Simulation summary

formula & system & method & remark & result \\
\hline
gas-phase EI fragmentation SiF$_3$I + e⁻ → [SiF$_2$I]⁺ + F + 2e⁻ & - & PBE0-D3(BJ)//ωB97X-D3(BJ) & not checked against measurements & thermodynamic energy threshold E$_{thr}$ at 0 K 14.68 eV \\
gaseous ZrMe⁻ & triplet, anion of: methylzirconium & r2SCAN-D4//ωB97X-D3(BJ) & the singlet is spin-contaminated, so the true gap is probably about twice this & relative electronic energy of the singlet (triplet = 0) 0.22 eV \\
an O vacancy in amorphous InGaZnO4 of low density (5.53 g/cm³) & 168-atom sample no. 6 & HSE06 (relaxed in HSE06) + transition-state theory with r2SCAN prefactors & a learned potential made the glass; not checked against measurements & log D (base 10, D in cm²/s) for the +2 charge state at 100 °C -19.5; log D (base 10, D in cm²/s) for the +2 charge state at 200 °C -15.7; log D (base 10, D in cm²/s) for the +2 charge state at 300 °C -13.3; log D (base 10, D in cm²/s) for the +2 charge state at 400 °C -11.6 \\
an extra Cu atom in amorphous SiOₓ with x = 1.75 & charge 0, mean over cells & PBEsol on r2SCAN geometries & not checked against measurements; the glass is a bond-switching model & energy barrier to migrate 10 Å from the most stable site 0.80 eV \\